Within hybrid DFT (HSE06), Pt2Rh (I4/mmm) is found to have an electronic DOS in a window of about ±0.2 eV centered on the Fermi energy of 1.305 states/eV per atom and a mean Fermi speed of 4.692 10⁵ m/s.
Pd3 Pt2 (I4/mmm) (+0.5% equibiaxial strain in (110)) was studied in hybrid DFT (HSE06), where its electronic DOS in a window of about ±0.2 eV centered on the Fermi energy equals 1.331 states/eV per atom, its E_strain equals 0.145 meV per atom and its mean in-plane normal stress in the tension-positive convention equals 0.436 GPa.
Within SCAN+rVV10, C1 Hf2 N1 Nb1 (R3m) is found to have an electronic DOS in a window of about ±0.2 eV centered on the Fermi energy of 0.225 states/eV per atom.
Within DFT-LDA, Mo1 Nb2 Ru1 (P4/mmm) is found to have an electronic DOS in a window of about ±0.2 eV centered on the Fermi energy of 0.445 states/eV per atom and a mean Fermi speed of 5.805 10⁵ m/s.
Within vdW-DF3-opt1, ScAgSi (P-6m2) is found to have an electronic DOS in a window of about ±0.2 eV centered on the Fermi energy of 0.494 states/eV per atom and a mean Fermi speed of 4.846 10⁵ m/s.
Co2 La1 Mn2 P4 Y1 (C222) was studied in rev-vdW-DF2, where its electronic DOS in a window of about ±0.2 eV centered on the Fermi energy equals 0.553 states/eV per atom.
As1 B4 N3 (P3m1) (+2.4% equibiaxial strain in (0001)) was studied in v2-sregTM, where its electronic DOS in a window of about ±0.2 eV centered on the Fermi energy equals 0.113 states/eV per atom.
Al1 Cu3 Ni2 (P3m1) was studied in r²SCAN+rVV10, where its electronic DOS in a window of about ±0.2 eV centered on the Fermi energy equals 0.653 states/eV per atom, its DOS spin polarization near EF equals -39.84 % and its highest spin magnetic moment among all atomic sites equals 0.588 Bohr magnetons.